DFT results

ωB97X-D3(BJ) gives the protolytic elimination of HCl from BCl2NH2 + NH3 to form BCl(NH2)2 in the gas phase a length of the first reactant's boron–chlorine bond undergoing reaction of 1.76 Å, a first-reactant Mayer bond order for the B–Cl bond that undergoes reaction of 1.24, a Hirshfeld charge of B in the first reactant of 0.17 e, a reacting H-N bond distance in reactant 2 of 1.01 Å and a Mayer's bond order for the reacting hydrogen-nitrogen bond in the second-listed reactant of 1.00.